Task: estimate the DFT (r2SCAN) result for BaCaO6Zr2 (space group P4/mmm).
Answer: 5p-projected electron count per Ba site in the occupied bands 5.9, occupied Ba 5p band center relative to the valence band maximum -10.86 eV, 4d-projected electron count per Zr site in the occupied bands 1.8, occupied Zr 4d band center relative to the valence band maximum -2.93 eV, 2p-projected electron count per O site in the occupied bands 5.1 and occupied O 2p band center relative to the valence band maximum -1.80 eV

Task: estimate the DFT (r2SCAN) result for AsH5K4O16S3 (space group P-1).
Answer: 3p-projected electron count per K site in the occupied bands 6.0, occupied K 3p band center relative to the valence band maximum -10.80 eV, 1s-projected electron count per H site in the occupied bands 0.4, occupied H 1s band center relative to the valence band maximum -7.78 eV, 4s-projected electron count per As site in the occupied bands 0.6 and occupied As 4s band center relative to the valence band maximum -9.71 eV

Q: What does r2SCAN+U give for Tl4PbPu3O12 (space group Im-3m)?
A: The 6s-projected electron count per Tl site in the occupied bands is 1.8, the occupied Tl 6s band center relative to the valence band maximum is -2.99 eV, the 6p-projected electron count per Tl site in the occupied bands is 0.4, the occupied Tl 6p band center relative to the valence band maximum is -3.02 eV, the 6s-projected electron count per Pb site in the occupied bands is 1.7 and the occupied Pb 6s band center relative to the valence band maximum is -5.84 eV.

Task: estimate the DFT (r2SCAN) result for MgRhTi (space group P4/nmm).
Answer: 3d-projected electron count per Ti site in the occupied bands 2.9, occupied Ti 3d band center relative to the Fermi level -1.68 eV, 4d-projected electron count per Rh site in the occupied bands 8.5 and occupied Rh 4d band center relative to the Fermi level -2.93 eV

Task: estimate the DFT (r2SCAN) result for Ga4SnZn (space group C2/m).
Answer: 3d-projected electron count per Zn site in the occupied bands 9.9, occupied Zn 3d band center relative to the Fermi level -7.87 eV, 4s-projected electron count per Ga site in the occupied bands 1.3, occupied Ga 4s band center relative to the Fermi level -5.74 eV, 4p-projected electron count per Ga site in the occupied bands 2.0 and occupied Ga 4p band center relative to the Fermi level -3.96 eV

Task: estimate the DFT (r2SCAN) result for GaGd2O7Sb (space group Imma).
Answer: 2p-projected electron count per O site in the occupied bands 4.9 and occupied O 2p band center relative to the valence band maximum -2.58 eV

Q: What does DFT (r2SCAN) give for Ir3La2MnSi4 (space group P-4m2)?
A: The 5d-projected electron count per La site in the occupied bands is 2.3, the occupied La 5d band center relative to the Fermi level is -2.86 eV, the 4f-projected electron count per La site in the occupied bands is 0.2, the occupied La 4f band center relative to the Fermi level is -1.99 eV, the 3d-projected electron count per Mn site in the occupied bands is 5.6 and the occupied Mn 3d band center relative to the Fermi level is -2.84 eV.

Q: What does DFT (r2SCAN) give for Pd7Zr3 (space group C2/m)?
A: The 4d-projected electron count per Zr site in the occupied bands is 2.8, the occupied Zr 4d band center relative to the Fermi level is -3.23 eV, the 4d-projected electron count per Pd site in the occupied bands is 9.2 and the occupied Pd 4d band center relative to the Fermi level is -3.80 eV.

Q: What does DFT (r2SCAN) give for AuCNbTi2 (space group P4/mmm)?
A: The 2p-projected electron count per C site in the occupied bands is 3.4 and the occupied C 2p band center relative to the Fermi level is -3.88 eV.

Q: What does DFT (r2SCAN) give for BaIr6Al12 (space group R-3m)?
A: The 5p-projected electron count per Ba site in the occupied bands is 5.9, the occupied Ba 5p band center relative to the Fermi level is -13.69 eV, the 5d-projected electron count per Ir site in the occupied bands is 8.3, the occupied Ir 5d band center relative to the Fermi level is -2.93 eV, the 3p-projected electron count per Al site in the occupied bands is 2.1 and the occupied Al 3p band center relative to the Fermi level is -3.66 eV.

Q: What does DFT (r2SCAN) give for Ca2Mn12P7 (space group P-6)?
A: The 3d-projected electron count per Mn site in the occupied bands is 5.8, the occupied Mn 3d band center relative to the Fermi level is -3.01 eV, the 3p-projected electron count per P site in the occupied bands is 4.2 and the occupied P 3p band center relative to the Fermi level is -4.74 eV.

Task: estimate the DFT (r2SCAN) result for GaMn5 (space group Cmmm).
Answer: 3d-projected electron count per Mn site in the occupied bands 5.6, occupied Mn 3d band center relative to the Fermi level -3.40 eV, 4s-projected electron count per Ga site in the occupied bands 1.4, occupied Ga 4s band center relative to the Fermi level -7.10 eV, 4p-projected electron count per Ga site in the occupied bands 3.2 and occupied Ga 4p band center relative to the Fermi level -3.30 eV

Task: estimate the DFT (r2SCAN) result for Pt8Ti (space group I4/mmm).
Answer: 3d-projected electron count per Ti site in the occupied bands 2.7, occupied Ti 3d band center relative to the Fermi level -3.09 eV, 5d-projected electron count per Pt site in the occupied bands 8.9 and occupied Pt 5d band center relative to the Fermi level -3.58 eV

Task: estimate the DFT (r2SCAN) result for Sr2Pd3InGa4 (space group P-4m2).
Answer: 4d-projected electron count per Pd site in the occupied bands 9.3, occupied Pd 4d band center relative to the Fermi level -3.25 eV, 5s-projected electron count per In site in the occupied bands 1.0, occupied In 5s band center relative to the Fermi level -6.13 eV, 5p-projected electron count per In site in the occupied bands 2.3 and occupied In 5p band center relative to the Fermi level -3.31 eV

Q: What does DFT (r2SCAN) give for As3Mg2Zn2 (space group C2/m)?
A: The 3d-projected electron count per Zn site in the occupied bands is 10, the occupied Zn 3d band center relative to the valence band maximum is -7.75 eV, the 4s-projected electron count per As site in the occupied bands is 1.8, the occupied As 4s band center relative to the valence band maximum is -11.29 eV, the 4p-projected electron count per As site in the occupied bands is 4.7 and the occupied As 4p band center relative to the valence band maximum is -3.20 eV.

Q: What does r2SCAN+rVV10 give for Mo2SSe2Te (space group P3m1)?
A: The 4d-projected electron count per Mo site in the occupied bands is 5.3, the occupied Mo 4d band center relative to the Fermi level is -3.26 eV, the 5s-projected electron count per Te site in the occupied bands is 1.8, the occupied Te 5s band center relative to the Fermi level is -11.49 eV, the 5p-projected electron count per Te site in the occupied bands is 4.0 and the occupied Te 5p band center relative to the Fermi level is -3.42 eV.

Q: What does r2SCAN+rVV10 give for BCsS3Tl2 (space group P21/m)?
A: The 3p-projected electron count per S site in the occupied bands is 4.6 and the occupied S 3p band center relative to the valence band maximum is -2.12 eV.

Q: What does DFT (r2SCAN) give for zinc phosphide (Zn3P2) (space group Ia-3)?
A: The 3d-projected electron count per Zn site in the occupied bands is 10, the occupied Zn 3d band center relative to the valence band maximum is -7.49 eV, the 3p-projected electron count per P site in the occupied bands is 4.8 and the occupied P 3p band center relative to the valence band maximum is -3.23 eV.

Q: What does DFT (r2SCAN) give for Cl18LuNb6Tl (space group R3)?
A: The 6s-projected electron count per Tl site in the occupied bands is 2.0, the occupied Tl 6s band center relative to the valence band maximum is -5.33 eV, the 6p-projected electron count per Tl site in the occupied bands is 0.6, the 5d-projected electron count per Lu site in the occupied bands is 1.7, the 4f-projected electron count per Lu site in the occupied bands is 14 and the occupied Lu 4f band center relative to the valence band maximum is -5.28 eV.

Q: What does DFT (r2SCAN) give for CrCmOS2 (space group C2/m)?
A: The 2p-projected electron count per O site in the occupied bands is 4.8, the occupied O 2p band center relative to the valence band maximum is -4.22 eV, the 3p-projected electron count per S site in the occupied bands is 4.6 and the occupied S 3p band center relative to the valence band maximum is -3.16 eV.

Q: What does DFT (r2SCAN) give for Co4IrRh (space group Immm)?
A: The 3d-projected electron count per Co site in the occupied bands is 7.7, the occupied Co 3d band center relative to the Fermi level is -2.90 eV, the 4d-projected electron count per Rh site in the occupied bands is 8.4, the occupied Rh 4d band center relative to the Fermi level is -3.00 eV, the 5d-projected electron count per Ir site in the occupied bands is 8.1 and the occupied Ir 5d band center relative to the Fermi level is -3.24 eV.

Q: What does DFT (r2SCAN) give for Sc4Ir2ZnGa (space group R-3m)?
A: The 3d-projected electron count per Sc site in the occupied bands is 1.9, the occupied Sc 3d band center relative to the Fermi level is -2.39 eV, the 5d-projected electron count per Ir site in the occupied bands is 8.1, the occupied Ir 5d band center relative to the Fermi level is -2.94 eV, the 3d-projected electron count per Zn site in the occupied bands is 9.9 and the occupied Zn 3d band center relative to the Fermi level is -7.57 eV.

Task: estimate the DFT (r2SCAN) result for GaSi3V12 (space group Pmmm).
Answer: 3p-projected electron count per Si site in the occupied bands 3.2 and occupied Si 3p band center relative to the Fermi level -3.56 eV

Task: estimate the DFT (r2SCAN) result for cesium magnesium hexacyanoferrate(II) (Cs2MgFe(CN)6) (space group Fm-3m).
Answer: 2p-projected electron count per N site in the occupied bands 3.8 and occupied N 2p band center relative to the valence band maximum -3.64 eV